DFT results

According to DFT-r2SCAN, an In atom (bonded to 6 O; 2.48 Å from the defect) at interstitial H (charge +1; as a hydroxyl; nearest metals Ga at 2.4 Å, In at 2.5 Å, In at 2.7 Å, In at 2.9 Å and In at 3.0 Å) in amorphous InGaZnO4 (remark: such values missed their lab check, which had only other elements; a learned potential made the glass) has a quadrupole coupling constant C_Q of ¹¹⁵In of 176 MHz and a quadrupolar asymmetry of 0.54.